DFT results

- clean Mo(110) vs. β-Si3N4(0001) bearing 6.0 OH/nm² and 6.0 NH/nm², initial uptake of MoCl5 after the inhibitor acetylacetone (enol) (100 Pa; a layer with a one-molecule gap in each cell wherever it stays), partial pressure of the precursor: 10 Pa: transition-state theory on rev-vdW-DF2//r2SCAN+rVV10 (no better than guessing on published processes) (remark: this method missed its lab check on sticking probabilities; first steps on ideal surfaces, not a film's selectivity; the slab has a lower form; this approach missed its lab check on selectivity; uptake on Mo(110) may be too high; uptake on hydroxylated Si3N4 may be too high) decimal log of the ratio of uptake rates on Mo(110) and on OH-terminated Si3N4 at 250 °C 6.5, decimal log of the ratio of uptake rates on Mo(110) and on OH-terminated Si3N4 at 400 °C 6.0